DFT results

* Al₃Ag [P1̄, no. 2]: r2SCAN meta-GGA mean Bader basin volume (Ag) 21.0 Å³, mean Bader basin volume (Al) 14.8 Å³
* HfYLa₂N₄ [P2/m, no. 10]: r2SCAN meta-GGA volume 15.3 Å³ per atom
* Ga₂CuHf [P4/mmm, no. 123]: r2SCAN meta-GGA bulk modulus 128 GPa
* Heusler AlMnPd₂: r2SCAN meta-GGA log moment slope with log volume 0.28, hydrostatic bulk modulus 154 GPa
* NpSc₂Na₂S₆ [C2/m, no. 12]: r2SCAN meta-GGA electron effective mass 3.50 electron masses
* CrMgTl₂F₆ [I4/mmm, no. 139]: r2SCAN+U magnetisation 0.33 T
* ordered NbW₀.₇₅Mo₀.₂₅ [Pmmm, no. 47]: r2SCAN meta-GGA reflectance (450 nm) 54 %, reflectance (550 nm) 53 %, reflectance (633 nm) 57 %, reflectance (650 nm) 59 %
* AlLiK₂Cl₆ [Fm3̄m, no. 225]: r2SCAN meta-GGA mean Bader charge (K) 0.89 e, mean Bader charge (Li) 0.92 e, mean Bader charge (Al) 2.48 e, mean Bader charge (Cl) -0.86 e
* Ir₂Mn₂LaCa₃O₁₂ [P1, no. 1]: r2SCAN+U nearest neighbours (Mn–O) 1.92 Å, nearest neighbours (Ir–O) 1.96 Å, nearest neighbours (Ca–O) 2.32 Å, nearest neighbours (La–O) 2.38 Å
* C₉H₆O₇Sr [P1̄, no. 2]: r2SCAN meta-GGA r2SCAN gap without the coupling 3.44 eV
* RhSr₄Br₅ [C2/m, no. 12]: r2SCAN+rVV10 electron effective mass 0.56 electron masses
* SrBiAuTe3 [P21/m]: r2SCAN+rVV10 electron effective mass 0.30 electron masses
* Mn3Ga2Br8 [C2/m]: HSE06 hybrid DFT calculated band gap 3.84 eV
* V₄TaTi [F4̄3m, no. 216]: r2SCAN meta-GGA wavelength (dip in reflectance) 400 nm, reflectance (dip in reflectance) 54 %
* AlRh₂Y₂ [C2/c, no. 15]: r2SCAN meta-GGA mean Bader basin volume (Y) 16.0 Å³, mean Bader basin volume (Rh) 27.9 Å³, mean Bader basin volume (Al) 13.0 Å³
* ScAgGeS₃ [Pnma, no. 62]: r2SCAN meta-GGA formation energy -0.98 eV per atom
* C₁₈H₁₂Br₂ [P2₁/c, no. 14]: r2SCAN+SOC r2SCAN gap with the coupling 1.52 eV
* AuCsF₆ [R3̄, no. 148]: r2SCAN meta-GGA bulk modulus 15 GPa
* VMnNiS₄ [Imma, no. 74]: r2SCAN meta-GGA formation energy -0.93 eV per atom
* RhPS [Pca21]: r2SCAN meta-GGA hole mass (along a) 0.60 m_e, hole mass (along c) 0.68 m_e, hole mass (along b) 0.73 m_e
* Ni2MnSe4 [C2/m]: HSE06 hybrid DFT calculated band gap 0.00 eV
* Pu2TeF4 [R-3m]: HSE06 hybrid DFT calculated band gap 1.36 eV
* SnAu₃Ba₂ [Pmm2, no. 25], Sn-119 Mossbauer data: r2SCAN meta-GGA isomer shift against CaSnO3 or SnO2 (Sn) 2.05 mm/s, quadrupole splitting (Sn) -1.25 mm/s, field gradient Vzz (Sn) 14.7 ×10²¹ V/m², field gradient's asymmetry (Sn) 0.34
* TlCrF4 [C2/c]: r2SCAN+U distance to the next valence band of its spin 0.01 eV
* Cs₄P₂Se₆·4H₂O [Pnnm, no. 58]: r2SCAN meta-GGA electrons per atom (filled shells, Cs 5p) 6.0, band centre from the valence band top (filled shells, Cs 5p) -8.09 eV, electrons per atom (filled shells, H 1s) 0.4, band centre from the valence band top (filled shells, H 1s) -8.21 eV, electrons per atom (filled shells, P 3p) 2.3, band centre from the valence band top (filled shells, P 3p) -4.46 eV
* Sr₆TeSe₂S₃ [C2/m, no. 12]: r2SCAN+rVV10 volume 29.8 Å³ per atom
* Ga₅RuCo₄ [P4/mmm, no. 123]: r2SCAN meta-GGA mean Bader charge (Co) -0.31 e, mean Bader charge (Ru) -0.62 e, mean Bader charge (Ga) 0.37 e
* KAlVBr6 [P-31c]: r2SCAN+U+rVV10 electron effective mass 0.75 electron masses
* AlPt₂ScBa [I4̄m2, no. 119]: r2SCAN meta-GGA field gradient Vzz (Ba) 7.72 ×10²¹ V/m², field gradient's asymmetry (Ba) 0.00, quadrupole coupling size (Ba) 44.1 MHz, highest NQR line (Ba) 22.0 MHz, field gradient Vzz (Sc) 3.31 ×10²¹ V/m², field gradient's asymmetry (Sc) 0.00
* LaB₂C [R3̄m, no. 166]: r2SCAN meta-GGA (remark: metallic, and in good metals electrons carry most of the heat) bulk over shear modulus 1.37, longitudinal sound speed 7.11 km/s, transverse sound speed 4.32 km/s, mean sound speed 4.78 km/s, Debye temperature 605 K, minimum lattice thermal conductivity 1.6 W/(m K)
* Zr2B3 [Cmcm]: r2SCAN meta-GGA formation energy -0.93 eV per atom
* CuAsTe2 [Pnma]: r2SCAN+rVV10 electron mass within layers 0.29 m_e, electron density of states mass 0.61 m_e, effective density of conduction states at 300 K 1.2e+19 per cm³, distance to the next conduction band 0.00 eV, hole mass 0.62 m_e, hole mass within layers 0.57 m_e